Simulation summary

Compound	System	Theory	Remark	Result
a-SiO2 functionalized with OH at 4.1 groups/nm²	Si atom (in F2Si; bonded to 2 F, and to O and Si of the surface) of reacted SiF2 (inserted into a surface Si-O bond), areal coverage of 0.69 per square nanometer	r2SCAN on r2SCAN+rVV10 geometries	one small patch, and a learned potential made the glass; the surface is metastable, as it has a lower form; other products may be lower	Bader charge on Si in the ground state 2.34 e; net Bader charge of the core-ionized silicon atom, core-hole charge included 2.22 e; gain in QTAIM electron population of the adsorbate due to the core hole (exaggerates the charge transfer) 0.85
germanium-doped silicon (Fd-3m) with a substitutional dopant concentration of 3.9×10²⁰ cm⁻³ (0.781 at.%)	neutral dopants arranged periodically, fixed undoped r2SCAN cell, without spin-orbit interaction	r²SCAN	not checked against measurements	doping-induced valence band edge shift (aligned at the host cores) 0.005 eV; spectral weight retained by the valence band edge 100 %; germanium character of the valence band edge 1.3 %; host-core-aligned shift of the conduction band minimum (CBM) with doping 0.002 eV; Bloch character retained by the conduction band edge 100 %; Ge character at the bottom of the conduction band 0.9 %
amorphous InGaZnO4 with a low mass density of 5.53 g cm⁻³	O atom (bonded to 1 In, 1 Ga and 1 Zn at 1.79 to 2.06 Å), undefected host, quenched structure no. 7	r2SCAN with semicore states	such values missed their lab check; a learned potential made the glass	C_Q (e²qQ/h) of ¹⁷O 5.31 MHz
Si2N2O (amorphous)	reaction Si-N + HF → Si-F + H-N of one molecule with one Si-N bond, for one representative 1.75 Å Si–N bond, attacked Si coordinated by 4 N, leaving N by 3 Si, at 109° and 121° to the breaking bond	rev-vdW-DF2 on r2SCAN+rVV10 geometries	barely checked against measurements; a learned potential made the glass; probably about 0.2 eV too low, to judge by coupled cluster on molecules; the attacked bond doesn't fully break	saddle-point energy (isolated molecule + pristine glass taken as zero) 1.58 eV; Ea (from the molecule's lowest state next to the bond) 1.91 eV
aqueous cleavage of the Si-Si bond of SiH(OSiH3)(SiH3)-SiH3 (a cluster model of silicon's native oxide) by water	microsolvated by 3 additional waters, in pure water, associative channel, not the lowest located	ωB97M-V/SMD//B3LYP-D4	this method missed its lab check	effective activation Gibbs energy at 25 °C (maximum rise above the lowest preceding minimum, reactants included) 106.3 kJ/mol
amorphous HfO2 with 6.7 OH per 100 Å² of surface	reaction [CHO2]* + HfCl4 → Cl* + [CHO2]HfCl3* at a full inhibitor layer of HCOOH (bound by HCOOH + OH* → CHO2* + H2O; 6.7 per nm²), less one molecule per cell,, surface cell area 1.19 nm²	rev-vdW-DF2//r2SCAN+rVV10	not checked against measurements; in the adsorbed product the ligand only bridges to the surface; one patch of a glass that a learned potential made; other bonds change too	reaction energy before product desorption, relative to the separated reactants -1.09 eV
gas-phase dissociation Fe(CO)3(NCMe) → Fe(CO)3 + MeCN	NCMe: acetonitrile	ωB97M-V//ωB97X-D3(BJ)	not checked against measurements	BDE at 0 K 1.16 eV
Ru(0001), with a quarter layer of O in hcp hollows (2×2)	C atom (bonded to 2 F and C, and to O of the surface) of intact adsorbed hexafluorobutadiene, coverage 0.99 per nm²	r2SCAN+rVV10	at best metastable, as a reacted form is lower; a bond of the surface opens	minimum bond distance r_min(C–F) 1.35 Å; max. C-F bond distance 1.37 Å; C-C bond distance 1.55 Å; r(C_ads–O_surf) 1.35 Å; height above the topmost non-hydrogen atom of the adsorbate-free surface 1.4 Å
amorphous 4:1:1 indium-gallium-zinc oxide	O atom (neighbours Ga at 1.90 Å (which has 6 O), Zn at 1.96 Å (5 O), In at 2.02 Å (5 O); 3.18 Å from the defect) at an O vacancy (charge +2; the missing O was bonded to 3 In and 1 Zn; nearest metals In at 2.4 Å, In at 2.6 Å, Zn at 2.6 Å, In at 2.7 Å and In at 3.3 Å), broadened by 1 eV, energy scale aligned to the experimental peak of ZnO	r2SCAN with a full core hole	such values missed their lab check; a learned potential made the glass	X-ray absorption onset E_onset at the O K edge (0.25 Mb criterion) 531.06 eV; O K-edge XAS centroid (528–548 eV) 538.95 eV; energy of the 1st of 3 peaks in the oxygen K-edge X-ray absorption spectrum 531.7 eV; hν at the 2nd of 3 O K-edge absorption maxima 534.6 eV; E_peak (O K-edge absorption, peak 3 of 3) 539.1 eV
the gas-phase dissociative electron attachment e⁻ + SiMe3(O2CH) → SiMe3 + O2CH⁻	-	r2SCAN-D4//ωB97X-D3(BJ)	not checked against measurements	thermochemical onset at 0 K 1.74 eV
gas-phase EI fragmentation pathway C6F14 + e⁻ → CF3CFCF2CF2CF2CF3 + F⁺ + 2e⁻	parent molecule: perfluorohexane	PBE0-D3(BJ)//ωB97X-D3(BJ)	-	thermochemical onset at 0 K 22.12 eV
amorphous Al2O3 with 7.2 OH per nm²	MoO2Cl2 adsorbed on a full inhibitor layer of iodoethane (bound by EtI + H* → C2H5* + HI; 4.5 per nm²), 1.11 nm² cell	transition-state theory on rev-vdW-DF2//r2SCAN+rVV10	not checked against measurements; one patch of a glass that a learned potential made; the slab has a lower form; with estimated vibrations	activation energy of non-dissociative desorption at 400 °C (Arrhenius) 0.77 eV; log10 k_des (k_des in s⁻¹) for desorption of the intact molecule at 250 °C 10.7; log10 k_des (k_des in s⁻¹) for desorption of the intact molecule at 400 °C 12.3
the gas-phase reaction HfEt(OMe)3 → Hf(OMe)3 + Et	-	ωB97M(2)//PBE0-D3(BJ)	not checked against measurements	BDE at 298 K 299.7 kJ/mol
an isolated pair of neutral Cu and Ir atoms	lowest electronic state found, the interaction energy over the bare nuclei's repulsion	scalar-relativistic r2SCAN	not checked against measurements; lacks spin-orbit coupling, which matters here	screening function at an interatomic distance of 1.6 Å 0.000340; screening function at an interatomic distance of 1.8 Å 2.78e-05; screening function at an interatomic distance of 2 Å -0.000116; screening function at an interatomic distance of 2.2 Å -0.000172
aqueous [VO(OH)(H2O)4]²⁺	octahedral, singlet	B3LYP-D4/C-PCM with no outer waters	-	V–O(oxo) bond distance 1.555 Å; bond length R(V–OH) 1.740 Å; length of the shortest V–OH₂ bond 2.017 Å; length of the longest vanadium–water bond 2.244 Å
wz-GaN with Sc on 50% of all cation sites, added plane by plane to adjacent (0001) layers	σ = 0, Ga24Sc24N48 supercell, monodomain	r2SCAN+rVV10	not checked against measurements	piezoelectric tensor component e33 1.21 C m⁻²; piezoelectric tensor component e31 -0.39 C m⁻²; piezoelectric tensor component e15 -0.31 C m⁻²; clamped-film piezoelectric coefficient e31,f -0.99 C m⁻²
bcc W(001) / 4 atomic planes of rock-salt TiN(001) / bcc W(001) junction	listed bottom to top, strain ≤ 2.9%, close-packed rows parallel	LAK + Landauer transport	the same calculation in r2SCAN missed its lab check on sharp joins of pure metals; an idealized interface	AR 7.72 fΩ m²; mean electron reflection probability 86.2 %; area-normalized Landauer conductance 0.1117 ×10¹⁵ S/m²
gas-phase dissociative electron attachment e⁻ + NbEtCl4 → NbEtCl3⁻ + Cl	-	PBE0-D3(BJ)//ωB97X-D3(BJ)	not checked against measurements	thermochemical onset at 0 K 1.17 eV
the gas-phase dissociative electron attachment e⁻ + C2HF3 → CHF=CF⁻ + F	parent molecule: trifluoroethylene	B2GP-PLYP-D3(BJ)//ωB97X-D3(BJ)	not checked against measurements	thermochemical onset at 0 K 3.44 eV
clean W(110)	reaction HfCpCl3 → Hf(C5H5)Cl2* + Cl* (HfCpCl3 = trichloro(cyclopentadienyl)hafnium) at a full inhibitor layer of aniline (bound by aniline → C6H6N* + ½ H2; 2.0 per nm²), surface cell area 1.48 nm²	optB88-vdW//r2SCAN+rVV10	not checked against measurements	reaction energy before product desorption, relative to the separated reactants -0.82 eV
AlF2I(ads) → AlF2(ads) + I(ads) on NiAl(110) with mixed Al/Ni termination	-	rev-vdW-DF2	-	Al–I distance in the transition state, breaking bond 4.02 Å; ν_imag of the transition state (magnitude, slab frozen) 20 cm^-1; net Bader charge of the adsorbate at the transition state -0.29 e; zero-point energy correction to the forward activation energy -0.01 eV
P21/c ZrO2 with 37.5% of the cations replaced by Ti	relaxed lattice parameters and positions (zero stress), one Zr20Ti12O64 SQS, no configurational averaging	LDA	not checked against measurements	mean high-frequency relative permittivity 6.08
S-decorated interface (8.2 S/nm²) between two Si-terminated fluorite CoSi2(111) crystals	layers listed bottom to top, parallel close-packed rows, the two electrodes aligned	r²SCAN	this method missed its lab check; an idealized interface	smallest work of separation among the possible fracture planes 0.98 J m-2
CHC adsorbed on Ir(111) precovered with 3.9 O per nm²	1.03 nm² cell	RPBE//rev-vdW-DF2	the same calculation in rev-vdW-DF2 missed its lab check on clean surfaces	formation energy relative to CH4(g) and H2(g) 3.61 eV; adsorption energy penalty vs. the clean surface (positive = weaker binding) 0.40 eV